{"formula": "CoSi2", "sg": "Fm-3m", "case": "fluorite-type structure, in tension along [221], other stresses relaxed", "xc": "r2SCAN", "true stress at 1% tensile strain [GPa]": 2.37, "true stress at 2.5% tensile strain [GPa]": 5.90, "true stress at 5% tensile strain [GPa]": 11.1, "true stress at 7.5% tensile strain [GPa]": 14.7, "true stress at 8.8% tensile strain [GPa]": 14.9, "true stress at 10% tensile strain [GPa]": 14.5}
{"formula": "cubic indium monophosphide", "sg": "#216", "case": "tensile axis ∥ [110], all other σ_ij = 0", "xc": "r2SCAN", "true stress at 26.2% tensile strain [GPa]": 11.2, "true stress at 27.5% tensile strain [GPa]": 10.8}
{"formula": "cubic gold dialuminide", "sg": "#225", "case": "fluorite lattice, pulled along [100], free to deform laterally and in shear", "xc": "RPBE", "remark": "past the first instability in r2SCAN", "true stress at 32.5% tensile strain [GPa]": 15.6, "true stress at 35% tensile strain [GPa]": 15.7, "true stress at 37.5% tensile strain [GPa]": 15.6, "true stress at 40% tensile strain [GPa]": 15.4, "true stress at 42.5% tensile strain [GPa]": 14.9}
{"formula": "hexagonal gallium mononitride", "sg": "#186", "case": "wurtzite-type, uniaxial tensile stress ∥ [21̄1̄0] added to a fixed isotropic tension of 2 GPa, cell otherwise relaxed, stress and strain taken from the prestressed state", "xc": "r2SCAN", "true stress at 1% tensile strain [GPa]": 2.91, "true stress at 2.5% tensile strain [GPa]": 7.10, "true stress at 5% tensile strain [GPa]": 13.5, "true stress at 7.5% tensile strain [GPa]": 19.1, "true stress at 10% tensile strain [GPa]": 24.0, "true stress at 12.5% tensile strain [GPa]": 28.3}
{"formula": "cubic platinum dialuminide", "sg": "#225", "case": "fluorite lattice, pulled along [100], free to deform laterally and in shear", "xc": "r2SCAN", "remark": "past the first instability in r2SCAN", "true stress at 10% tensile strain [GPa]": 8.22, "true stress at 12.5% tensile strain [GPa]": 9.94, "true stress at 15% tensile strain [GPa]": 12.0, "true stress at 17.5% tensile strain [GPa]": 14.0, "true stress at 20% tensile strain [GPa]": 16.3, "true stress at 22.5% tensile strain [GPa]": 18.7}
{"formula": "cubic carbon", "sg": "#227", "case": "tensile axis ∥ [210], all other σ_ij = 0", "xc": "r2SCAN", "remark": "past the first instability in r2SCAN", "true stress at 20% tensile strain [GPa]": 127.0, "true stress at 22.5% tensile strain [GPa]": 129.6, "true stress at 25% tensile strain [GPa]": 129.6, "true stress at 27.5% tensile strain [GPa]": 127.1, "true stress at 30% tensile strain [GPa]": 122.0}
{"formula": "cubic ruthenium monoaluminide", "sg": "#221", "case": "under uniaxial strain perpendicular to (100), in-plane lattice parameters fixed", "xc": "r2SCAN", "remark": "run without spin, though a magnetic state lies lower at the highest stress; past the first instability in r2SCAN", "true stress at 18% tensile strain [GPa]": 35.5, "true stress at 21% tensile strain [GPa]": 37.8, "true stress at 24% tensile strain [GPa]": 38.1, "true stress at 27% tensile strain [GPa]": 37.6, "true stress at 30% tensile strain [GPa]": 37.1}
{"formula": "hexagonal cobalt metal", "sg": "#194", "case": "uniaxial tension along [21̄1̄0] superimposed on a constant hydrostatic pressure of 8 GPa, other stress components relaxed, stress and strain relative to the hydrostatic state", "xc": "r2SCAN", "true stress at 4.1% tensile strain [GPa]": 5.05, "true stress at 4.4% tensile strain [GPa]": 4.63}
{"formula": "Nb", "sg": "Im-3m", "case": "in tension along [110], other stresses relaxed", "xc": "r2SCAN", "remark": "the structure may change to another form before the highest stress; past the first instability in r2SCAN", "true stress at 15% tensile strain [GPa]": 15.3, "true stress at 17.5% tensile strain [GPa]": 18.4, "true stress at 20% tensile strain [GPa]": 21.2, "true stress at 22.5% tensile strain [GPa]": 23.4, "true stress at 25% tensile strain [GPa]": 25.0, "true stress at 27.5% tensile strain [GPa]": 26.4}
{"formula": "AlN", "sg": "P63mc", "case": "ordered alloy with B on 1 of 4 Al sites, wurtzite structure, neutral Al3BN4 cell of symmetry P3m1, B fills whole (0001) planes, in tension along [0001], other stresses relaxed", "xc": "PBEsol", "true stress at 1% tensile strain [GPa]": 4.41, "true stress at 2.5% tensile strain [GPa]": 11.1, "true stress at 5% tensile strain [GPa]": 21.9, "true stress at 7.5% tensile strain [GPa]": 31.9, "true stress at 10% tensile strain [GPa]": 40.3, "true stress at 12.5% tensile strain [GPa]": 46.6}
{"formula": "cubic germanium", "sg": "#227", "case": "uniaxial tension along [111] superimposed on a constant hydrostatic pressure of 8 GPa, other stress components relaxed, stress and strain relative to the hydrostatic state", "xc": "RPBE", "true stress at 1% tensile strain [GPa]": 1.60, "true stress at 2.5% tensile strain [GPa]": 3.86, "true stress at 5% tensile strain [GPa]": 7.34, "true stress at 7.5% tensile strain [GPa]": 10.5, "true stress at 10% tensile strain [GPa]": 13.2, "true stress at 12.5% tensile strain [GPa]": 15.1}
{"formula": "cubic molybdenum", "sg": "#229", "case": "tensile axis ∥ [221], all other σ_ij = 0", "xc": "r2SCAN", "remark": "past the first instability in r2SCAN", "true stress at 22.5% tensile strain [GPa]": 33.4, "true stress at 25% tensile strain [GPa]": 34.2, "true stress at 27.5% tensile strain [GPa]": 33.2}
{"formula": "cubic copper", "sg": "#225", "case": "under uniaxial strain perpendicular to (111), in-plane lattice parameters fixed", "xc": "RPBE", "true stress at 1.2% tensile strain [GPa]": 2.46, "true stress at 3% tensile strain [GPa]": 5.77, "true stress at 6% tensile strain [GPa]": 10.3, "true stress at 9% tensile strain [GPa]": 13.6, "true stress at 12% tensile strain [GPa]": 16.1, "true stress at 15% tensile strain [GPa]": 17.6}
{"formula": "elemental silicon", "sg": "#227", "case": "periodically ordered alloy containing 1 Al_Si per 16 Si lattice sites, Si₁₅Al (F4̄3m), uncharged cell, stretched in the [111] direction with all other strains free to relax", "xc": "RPBE", "true stress at 1% tensile strain [GPa]": 1.19, "true stress at 2.5% tensile strain [GPa]": 3.08, "true stress at 5% tensile strain [GPa]": 6.38, "true stress at 7.5% tensile strain [GPa]": 9.63, "true stress at 10% tensile strain [GPa]": 12.6, "true stress at 12.5% tensile strain [GPa]": 15.0}
{"formula": "cubic elemental tantalum", "sg": "#229", "case": "under uniaxial strain perpendicular to (100), in-plane lattice parameters fixed", "xc": "r2SCAN", "remark": "past the first instability in r2SCAN", "true stress at 21% tensile strain [GPa]": 30.4, "true stress at 24% tensile strain [GPa]": 31.9, "true stress at 27% tensile strain [GPa]": 32.8, "true stress at 30% tensile strain [GPa]": 33.5, "true stress at 33% tensile strain [GPa]": 33.6, "true stress at 36% tensile strain [GPa]": 33.8}
{"formula": "hexagonal tantalum(III) nitride", "sg": "#187", "case": "WC-type crystal, 1D strain normal to (0001), transverse cell dimensions held constant", "xc": "r2SCAN", "remark": "past the first instability in r2SCAN", "true stress at 33% tensile strain [GPa]": 116.8, "true stress at 36% tensile strain [GPa]": 115.5, "true stress at 39% tensile strain [GPa]": 112.2}
{"formula": "cubic titanium(III) nitride", "sg": "#225", "case": "tensile axis [100], superimposed isotropic tension held at 2 GPa, remaining stresses relaxed, with the hydrostatically expanded crystal as the stress and strain reference", "xc": "r2SCAN", "remark": "past the first instability in r2SCAN", "true stress at 10% tensile strain [GPa]": 30.7, "true stress at 12.5% tensile strain [GPa]": 32.4, "true stress at 15% tensile strain [GPa]": 32.5, "true stress at 17.5% tensile strain [GPa]": 31.6}
{"formula": "cubic aluminium", "sg": "#225", "case": "tensile axis [111], superimposed isotropic tension held at 2 GPa, remaining stresses relaxed, with the hydrostatically expanded crystal as the stress and strain reference", "xc": "PBEsol", "true stress at 1% tensile strain [GPa]": 0.82, "true stress at 2.5% tensile strain [GPa]": 1.96, "true stress at 5% tensile strain [GPa]": 3.65, "true stress at 7.5% tensile strain [GPa]": 5.09, "true stress at 10% tensile strain [GPa]": 6.31, "true stress at 12.5% tensile strain [GPa]": 7.33}
{"formula": "rhombohedral lithium metaniobate", "sg": "#161", "case": "LiNbO₃-type crystal, 1D strain normal to (0001), transverse cell dimensions held constant", "xc": "RPBE", "remark": "past the first instability in r2SCAN", "true stress at 12% tensile strain [GPa]": 15.8, "true stress at 13.5% tensile strain [GPa]": 16.7, "true stress at 15% tensile strain [GPa]": 16.3}
{"formula": "NiAl", "sg": "Pm-3m", "case": "in tension along [211], other stresses relaxed", "xc": "r2SCAN", "true stress at 15% tensile strain [GPa]": 15.5, "true stress at 17.5% tensile strain [GPa]": 16.5, "true stress at 18.1% tensile strain [GPa]": 16.6, "true stress at 18.8% tensile strain [GPa]": 16.6, "true stress at 20% tensile strain [GPa]": 16.8, "true stress at 21.3% tensile strain [GPa]": 16.8}
{"formula": "hexagonal elemental ruthenium", "sg": "#194", "case": "tensile axis [0001], superimposed isotropic tension held at 2 GPa, remaining stresses relaxed, with the hydrostatically expanded crystal as the stress and strain reference", "xc": "PBEsol", "remark": "past the first instability in r2SCAN", "true stress at 7.5% tensile strain [GPa]": 36.1, "true stress at 10% tensile strain [GPa]": 44.1, "true stress at 12.5% tensile strain [GPa]": 49.9, "true stress at 15% tensile strain [GPa]": 52.8, "true stress at 17.5% tensile strain [GPa]": 53.4, "true stress at 20% tensile strain [GPa]": 52.9}
{"formula": "trigonal silicon(IV) oxide", "sg": "#152", "case": "α-quartz type, under purely uniaxial tensile stress along [0001]", "xc": "RPBE", "true stress at 12.5% tensile strain [GPa]": 15.1, "true stress at 15% tensile strain [GPa]": 19.0, "true stress at 17.5% tensile strain [GPa]": 23.2, "true stress at 20% tensile strain [GPa]": 27.5, "true stress at 22.5% tensile strain [GPa]": 32.1, "true stress at 25% tensile strain [GPa]": 36.9}
{"formula": "cubic wolfram", "sg": "#229", "case": "tensile axis ∥ [210], all other σ_ij = 0", "xc": "RPBE", "true stress at 1% tensile strain [GPa]": 3.81, "true stress at 2.5% tensile strain [GPa]": 9.07, "true stress at 5% tensile strain [GPa]": 16.8, "true stress at 7.5% tensile strain [GPa]": 22.9, "true stress at 10% tensile strain [GPa]": 26.8, "true stress at 12.5% tensile strain [GPa]": 27.9}
{"formula": "gallium monoarsenide", "sg": "#216", "case": "periodically ordered alloy containing 1 C_As per 8 As lattice sites, Ga₈As₇C (F4̄3m), uncharged cell, stretched in the [111] direction with all other strains free to relax", "xc": "r2SCAN", "true stress at 13.1% tensile strain [GPa]": 12.0, "true stress at 13.8% tensile strain [GPa]": 12.0, "true stress at 14.4% tensile strain [GPa]": 11.8, "true stress at 15% tensile strain [GPa]": 11.6}
{"formula": "cubic elemental iron", "sg": "#229", "case": "tensile axis ∥ [100], all other σ_ij = 0", "xc": "PBEsol", "remark": "functionals differ widely for this metal", "true stress at 1% tensile strain [GPa]": 2.00, "true stress at 2.5% tensile strain [GPa]": 4.66, "true stress at 5% tensile strain [GPa]": 8.41, "true stress at 7.5% tensile strain [GPa]": 10.9, "true stress at 10% tensile strain [GPa]": 12.6, "true stress at 12.5% tensile strain [GPa]": 14.6}
{"formula": "Au", "sg": "Fm-3m", "case": "in tension along [111], other stresses relaxed", "xc": "PBEsol", "remark": "past the first instability in r2SCAN", "true stress at 7.5% tensile strain [GPa]": 6.77, "true stress at 10% tensile strain [GPa]": 8.41, "true stress at 12.5% tensile strain [GPa]": 9.72, "true stress at 15% tensile strain [GPa]": 10.6, "true stress at 17.5% tensile strain [GPa]": 10.9, "true stress at 20% tensile strain [GPa]": 10.7}
{"formula": "orthorhombic titanium disilicide", "sg": "#70", "case": "C54-type structure, setting with b < a < c, [101] tensile loading, remaining stresses relaxed to zero", "xc": "RPBE", "true stress at 15% tensile strain [GPa]": 20.0, "true stress at 16.2% tensile strain [GPa]": 19.9, "true stress at 17.5% tensile strain [GPa]": 19.1}
{"formula": "rhombohedral aluminum(III) oxide", "sg": "#167", "case": "α-Al2O3 structure type, uniaxial deformation normal to the (101̄0) plane, no Poisson relaxation", "xc": "RPBE", "true stress at 15% tensile strain [GPa]": 28.4}
{"formula": "Ti", "sg": "P63/mmc", "case": "in tension along [2-1-10], other stresses relaxed", "xc": "PBEsol", "remark": "in r2SCAN the structure is unstable, or nearly so, even before it's strained; sensitive to the electronic smearing", "true stress at 1% tensile strain [GPa]": 1.15, "true stress at 2.5% tensile strain [GPa]": 2.55, "true stress at 3.8% tensile strain [GPa]": 3.23, "true stress at 4.4% tensile strain [GPa]": 3.42, "true stress at 5% tensile strain [GPa]": 3.50, "true stress at 6.2% tensile strain [GPa]": 3.51}
{"formula": "cubic niobium(III) nitride", "sg": "#225", "case": "tensile axis ∥ [100], all other σ_ij = 0", "xc": "RPBE", "remark": "in r2SCAN the structure is unstable, or nearly so, even before it's strained", "true stress at 1% tensile strain [GPa]": 5.40, "true stress at 2.5% tensile strain [GPa]": 11.8, "true stress at 5% tensile strain [GPa]": 19.1, "true stress at 7.5% tensile strain [GPa]": 22.9, "true stress at 10% tensile strain [GPa]": 25.0, "true stress at 12.5% tensile strain [GPa]": 25.3}
{"formula": "SiC", "sg": "F-43m", "case": "in tension along [111], other stresses relaxed", "xc": "r2SCAN", "true stress at 1% tensile strain [GPa]": 5.57, "true stress at 2.5% tensile strain [GPa]": 13.5, "true stress at 5% tensile strain [GPa]": 25.2, "true stress at 7.5% tensile strain [GPa]": 34.9, "true stress at 10% tensile strain [GPa]": 42.2, "true stress at 12.5% tensile strain [GPa]": 46.9}
{"formula": "MoSi2", "sg": "I4/mmm", "case": "C11b structure, in tension along [100], other stresses relaxed", "xc": "PBEsol", "true stress at 1% tensile strain [GPa]": 3.66, "true stress at 2.5% tensile strain [GPa]": 8.86, "true stress at 5% tensile strain [GPa]": 16.7, "true stress at 7.5% tensile strain [GPa]": 23.5, "true stress at 10% tensile strain [GPa]": 29.2, "true stress at 12.5% tensile strain [GPa]": 33.9}